{"formula": "ordered MnGa₀.₅Al₀.₅Sn", "sg": "P4mm", "case": "(001)-layered antiferromagnetic order", "xc": "PBE", "volume [Å³ per atom]": 17.9}
{"formula": "NbMoS₄", "sg": "P6̄m2", "case": "ε_[112̄0] = +1.5%, uniaxial", "xc": "LDA", "density of states within about 0.2 eV of the Fermi level [states/eV per atom]": 0.439}
{"formula": "CaV₂O₆", "sg": "C2/m", "xc": "PET-OMat-S (machine-learned potential)", "volume [Å³ per atom]": 15.9}
{"formula": "alpha-B", "sg": "R3̄m", "case": "ε_[11̄00] = +1.5%, uniaxial", "xc": "LDA", "theoretical smallest direct gap [eV]": 1.980, "measured": "B (amorphous): smallest direct gap 2.08 eV (298 K, onset of direct absorption, tentative assignment, 0.37 um film, optical absorption)"}